First-principles data

We ran LC-ωPBE + transition-state theory with a kT/h prefactor on a Si dangling bond with two C back-bonds and one N back-bond near the nitridated SiO2/4H-SiC(11-20) interface (0.6 Å into the 4H-SiC from interface 1, total charge 0, reaction: Si• + H2 → Si-H + H) (remark: one path at one site in one model; the same calculation in HSE06 missed its lab check) and found that its log10 of the ZPE-corrected forward rate constant in s⁻¹ at 125 °C is 7.6 and its log10 of the ZPE-corrected forward rate constant in s⁻¹ at 400 °C is 10.0.

When a regular Si-N bond near the interface of nitrided SiO2 on Si(001) (1.5 Å into the amorphous SiO2 from interface 1, total charge 0, reaction: Si-N + H2O → Si-OH + H-N) is calculated with r2SCAN + transition-state theory with a kT/h prefactor (remark: one path at one site in one model; not checked against measurements), the log10 of the ZPE-corrected forward rate constant in s⁻¹ at 125 °C is -1.0, the log10 of the ZPE-corrected forward rate constant in s⁻¹ at 400 °C is 4.9, the log10 of the backward rate constant in s⁻¹, including ZPE correction, at 125 °C is 1.3 and the log10 of the backward rate constant in s⁻¹, including ZPE correction, at 400 °C is 6.3.